compound & symmetry & functional & remark & result \\
\hline
Sc6YBiO12 & R-3 & PBEsol & - & orientationally averaged effective hole mass (harmonic average) 1.874 m_e; polycrystalline shear modulus in the Voigt-Reuss-Hill approximation 63.62 GPa; Young's modulus (Voigt–Reuss–Hill average) 167.9 GPa; single-crystal elastic constant C11 237.6 GPa; single-crystal elastic constant C12 101.5 GPa \\
MgZnCdO$_3$ & P1, #1 & PBEsol & - & orientationally averaged effective hole mass (harmonic average) 0.608 m_e; polycrystalline shear modulus in the Voigt-Reuss-Hill approximation 31.87 GPa; Young's modulus (Voigt–Reuss–Hill average) 87.89 GPa; maximum zone-centre vibrational frequency of the computational cell 537.6 1/cm; formation energy referenced to the Cc phases of MgZn$_2$O$_3$ and MgCd$_2$O$_3$ 6.133 meV per atom; Poisson's ratio ν$_H$ in the Hill approximation 0.379 \\
GaBr$_2$I & C2/m, #12 & GLLB-SC & doubtful & orientationally averaged effective hole mass (harmonic average) 3.306 m_e \\
In$_3$AlP$_3$Sb & Cm, #8 & HLE16 & - & orientationally averaged effective hole mass (harmonic average) 0.198 m_e \\
Ra$_2$Mg$_4$Se$_3$S$_3$ & C2, #5 & r2SCAN & - & orientationally averaged effective hole mass (harmonic average) 0.471 m_e; maximum zone-centre vibrational frequency of the computational cell 314.4 1/cm; formation energy referenced to the Immm phases of RaMg$_2$S$_3$ and RaMg$_2$Se$_3$ -0.418 meV per atom \\
SnPbTi$_2$O$_6$ & P4mm, #99 & LDA & doubtful: it relaxed to a cell whose proportions differ from the given one's by over 8% & orientationally averaged effective hole mass (harmonic average) 0.453 m_e \\
SrSnSeO$_6$ & P312, #149 & PBEsol+D3(BJ) & doubtful & orientationally averaged effective hole mass (harmonic average) 4.044 m_e \\
Ca$_2$ScAuO$_6$ & Fm$\bar{3}$m, #225 & LDA & doubtful & orientationally averaged effective hole mass (harmonic average) 1.987 m_e \\
KLiZnSe$_2$ & I$\bar{4}$m2, #119 & PBEsol & - & orientationally averaged effective hole mass (harmonic average) 0.866 m_e; polycrystalline shear modulus in the Voigt-Reuss-Hill approximation 15.97 GPa; Young's modulus (Voigt–Reuss–Hill average) 40.61 GPa; single-crystal elastic constant C11 72.87 GPa; single-crystal elastic constant C12 8.59 GPa \\
Li$_2$ZnSnSeTe$_3$ & Cm, #8 & PBEsol & - & orientationally averaged effective hole mass (harmonic average) 0.425 m_e; polycrystalline shear modulus in the Voigt-Reuss-Hill approximation 12.05 GPa; Young's modulus (Voigt–Reuss–Hill average) 32.03 GPa; Poisson's ratio ν$_H$ in the Hill approximation 0.329; polycrystalline longitudinal sound velocity 3.143 km/s \\
RaPbTeO$_6$ & P312, #149 & r2SCAN+rVV10 & doubtful & orientationally averaged effective hole mass (harmonic average) 2.600 m_e \\
LiYTe2 & P-3m1 & PBEsol & - & orientationally averaged effective hole mass (harmonic average) 0.301 m_e; polycrystalline shear modulus in the Voigt-Reuss-Hill approximation 24.86 GPa; Young's modulus (Voigt–Reuss–Hill average) 60.38 GPa; single-crystal elastic constant C11 74.37 GPa; single-crystal elastic constant C12 24.47 GPa \\
half-Heusler HfIrSb & - & PBEsol & - & orientationally averaged effective hole mass (harmonic average) 0.283 m_e; polycrystalline shear modulus in the Voigt-Reuss-Hill approximation 75.49 GPa; Young's modulus (Voigt–Reuss–Hill average) 197.1 GPa; single-crystal elastic constant C11 261.5 GPa; single-crystal elastic constant C12 122.9 GPa; single-crystal elastic constant C44 79.92 GPa \\
Rb$_2$AuI & P4/mmm, #123 & BEEF-vdW & - & orientationally averaged effective hole mass (harmonic average) 0.527 m_e; polycrystalline shear modulus in the Voigt-Reuss-Hill approximation 6.71 GPa; Young's modulus (Voigt–Reuss–Hill average) 16.85 GPa; single-crystal elastic constant C11 24.98 GPa; single-crystal elastic constant C12 4.82 GPa \\
HfSn2S2Se4 & P3m1 & r2SCAN & - & orientationally averaged effective hole mass (harmonic average) 0.621 m_e \\
Cs$_2$SbO$_3$F & I4mm, #107 & PBEsol & - & orientationally averaged effective hole mass (harmonic average) 1.465 m_e; polycrystalline shear modulus in the Voigt-Reuss-Hill approximation 25.37 GPa; Young's modulus (Voigt–Reuss–Hill average) 62.00 GPa; single-crystal elastic constant C11 132.8 GPa; single-crystal elastic constant C12 31.33 GPa; single-crystal elastic constant C13 19.21 GPa \\
HfTi$_2$Pt$_4$Sb$_4$ & I$\bar{4}$2m, #121 & BEEF-vdW & doubtful & orientationally averaged effective hole mass (harmonic average) 0.737 m_e \\
Ca5Se4Te & Immm & PBEsol & - & orientationally averaged effective hole mass (harmonic average) 0.386 m_e; polycrystalline shear modulus in the Voigt-Reuss-Hill approximation 32.34 GPa; Young's modulus (Voigt–Reuss–Hill average) 79.55 GPa; Poisson's ratio ν$_H$ in the Hill approximation 0.230; polycrystalline longitudinal sound velocity 4.775 km/s \\
Ba$_3$In$_4$O$_9$ & R3, #146 & r2SCAN+D3(BJ)-ATM & doubtful & orientationally averaged effective hole mass (harmonic average) 1.655 m_e \\
half-Heusler HfCoBi & - & r2SCAN & - & orientationally averaged effective hole mass (harmonic average) 0.363 m_e \\
NaAgIn$_2$S$_4$ & I$\bar{4}$, #82 & vdW-DF3-opt2 & - & orientationally averaged effective hole mass (harmonic average) 0.477 m_e \\
Be$_3$CdZn$_2$Te$_6$ & P3m1, #156 & r2SCAN & - & orientationally averaged effective hole mass (harmonic average) 0.405 m_e \\
In$_4$SOTe$_4$ & Imm2, #44 & HSE06 & doubtful & orientationally averaged effective hole mass (harmonic average) 0.290 m_e \\
CoC2N2SeS & Cm & r2SCAN & - & orientationally averaged effective hole mass (harmonic average) 0.776 m_e; highest spin magnetic moment among all atomic sites 2.456 Bohr magnetons \\